Calculated properties

monoclinic zirconium dioxide, chlorine–yttrium defect pair (Cl_O–Y_Zr), charge +1, spin 1/2, on the O site with 3 Zr at a mean 2.09 Å, about C1 symmetry, nucleus: Cl with 2 O at 2.37 to 2.70 Å, 3 Zr at 2.47 to 3.03 Å and 1 Y at 2.74 Å, part of the defect, 2.37 Å from the atom with the most spin; r²SCAN on HSE06 geometries (remark: this charge is never the stable one; the sign means little, as η is near 1); ³⁵Cl nuclear quadrupole coupling constant e²qQ/h -19.2 MHz
cubic yttria in Ia3̄, cubic, chlorine dopant on an oxygen site, charge 0, spin 1/2, about C1 symmetry, nucleus: Cl with 4 Y at 2.53 to 2.75 Å and 1 O at 2.89 Å, part of the defect, 2.64 Å from the atom with the most spin; DFT-HSE06; ³⁵Cl nuclear quadrupole coupling constant e²qQ/h -5.41 MHz; η 0.61; Voronoi spin population of the atom 0.008 electrons; net s-electron spin within the atom's projector augmented-wave sphere 0.001 electrons; N_p↑ − N_p↓ in the atom's PAW sphere 0.002 electrons; d-projected spin magnetization within the atom's PAW sphere 0.001 electrons